harmonic transition-state theory on rev-vdW-DF2 gives the reaction CH3CH(CH3)OH* → CH3CH(CH2)OH* + H* on Mo(110) precovered with 10.7 O per nm² (1.12 nm² cell) (remark: this method missed its lab check on clean surfaces' barriers; the layer has a lower arrangement that the search missed; the barrier may be too high, as the path starts above the reactants' lowest state; may be too fast, as any rise to the separated fragments isn't counted) a 200 °C forward rate constant, log10(k/s⁻¹) of -1.8, a 300 °C forward rate constant, log10(k/s⁻¹) of 0.6 and a 400 °C forward rate constant, log10(k/s⁻¹) of 2.3.
harmonic transition-state theory on RPBE//rev-vdW-DF2 gives the reaction Ir(EtCp)(chd)* → Ir(chd)* + (EtCp)* on Ir(211) precovered with 7.7 O per nm² (1.82 nm² cell, chd: 1,3-cyclohexadiene) (remark: an adsorbate's ring lies on the surface, and has nearly left its metal; the barrier may be too high, as the path starts above the reactants' lowest state; may be too fast, as any rise to the separated fragments isn't counted; the reactant is unbound in this method, so this means little) a 200 °C forward rate constant, log10(k/s⁻¹) of 11.5, a 300 °C forward rate constant, log10(k/s⁻¹) of 11.9 and a 400 °C forward rate constant, log10(k/s⁻¹) of 12.2.
harmonic transition-state theory on r2SCAN+rVV10//rev-vdW-DF2 gives the reaction Ru(dmbd)(CO)3* → Ru(CH3C(CH2)C(CH2)CH2)(CO)3* + H* on Ru(10-15) (dmbd: 2,3-dimethylbutadiene) (remark: the same calculation in rev-vdW-DF2 missed its lab check on barriers; it probably has a faster way to split) a 200 °C forward rate constant, log10(k/s⁻¹) of 9.5, a 300 °C forward rate constant, log10(k/s⁻¹) of 10.1, a 400 °C forward rate constant, log10(k/s⁻¹) of 10.4 and a base-10 logarithm of the per-site reverse rate constant in s⁻¹ at 300 °C and unit coverages of 6.5.
harmonic transition-state theory on RPBE//rev-vdW-DF2 predicts that the reaction cyclo[C(CH2CH3)CH2CH2CH2CH2]* → cyclo[C(CH2CH3)CH2CH2CH2CH]* + H* on Rh(100) has a 200 °C forward rate constant, log10(k/s⁻¹) of 12.6, a 300 °C forward rate constant, log10(k/s⁻¹) of 12.6, a 400 °C forward rate constant, log10(k/s⁻¹) of 12.7 and a base-10 logarithm of the per-site reverse rate constant in s⁻¹ at 300 °C and unit coverages of 9.0.